{"formula": "GeZr₂O₆", "sg": "C222", "xc": "r2SCAN meta-GGA", "remark": "doubtful", "hole effective mass (harmonic mean over directions) [mₑ]": 3.307}